Computed values

According to r2SCAN meta-GGA, SrCa2As2P in Amm2 has a mean distance from Sr to its 6 nearest neighbours of 3.100 Å.
According to r2SCAN meta-GGA, triclinic Sr2Ba4Se3Te3 in P-1 has a mean distance from Sr to its 6 nearest neighbours of 3.319 Å.
According to r2SCAN meta-GGA, monoclinic Ca5Sr3N4F4 in Cm has a mean distance from Sr to its 6 nearest neighbours of 2.595 Å and a mean distance from Ca to its 6 nearest neighbours of 2.573 Å.
At the r2SCAN meta-GGA level, monoclinic barium strontium calcium oxide BaSrCa3O5 in Cm shows a mean distance from Sr to its 6 nearest neighbours of 2.554 Å and a mean distance from Ca to its 6 nearest neighbours of 2.463 Å.
At the HSE06 hybrid DFT level, Ba2SrCaTe4 in Cmmm shows a mean distance from Sr to its 6 nearest neighbours of 3.465 Å.